Simulation summary

## NaCuTe in P63/mmc
r2SCAN+rVV10 results
bulk elastic modulus: 39 GPa